Task: estimate the PBEsol on r2SCAN+rVV10 geometries result for a free-standing (110) slab of zinc blende (F-43m) GaN, 10 cation layers thick (3 H2O adsorbed per side per 57 Å², (2×2) surface unit cell, indices of the 4.5 × 4.5 × 4.5 Å bulk cell) (remark: not checked against measurements).
Answer: total energy minus the energies of bulk wurtzite (B4, P63mc) and isolated H2O at 0 K 12.0 meV per cation and ΔE_parent−wz with bulk wurtzite (P63mc) as reference 11.9 meV per cation